DFT results

At the r2SCAN level, ordered CoAs0.5Sb0.5 (0 1 0) (space group Cm, #8) (16.4 Å slab) (remark: doubtful: it includes the strain energy of another functional's geometry) shows a surface energy of 1.2 J/m2.
According to PET-MAD-S 1.6 (machine-learned potential), Zr2Rh2BiSb (11-20) (space group R3m, #160) (4.5 Å slab) has a surface energy of 1.5 J/m2.
At the r2SCAN level, the (001) surface of Ta2VC3 (space group Immm) (9.2 Å film) shows a surface energy of 3.6 J/m2.
At the PBE level, ordered In0.5Ga0.5N (11-20) (space group R3m, #160) (10.2 Å slab) shows a surface energy of 1.2 J/m2.
According to PET-OMAD-S (machine-learned potential), the (001) surface of MgO (space group Fm-3m) (12.8 Å film) has a surface energy of 1.0 J/m2. Measurements on it find a surface energy of 1.2 J/m² (rock-salt, (001) face).
At the LDA level, SrSc2HfGe2 (1 0 0) (space group I4mm, #107) (8.5 Å slab) (remark: doubtful: it includes the strain energy of another functional's geometry) shows a surface energy of 1.0 J/m2.
According to PBEsol, zinc-blende CdS (1 1 0) (space group F-43m, #216) (18.5 Å slab) has a surface energy of 0.4 J/m2.
At the PBE level, CoAgCu3 (0 1 0) (space group Imm2, #44) (7.3 Å slab) shows a surface energy of 1.4 J/m2.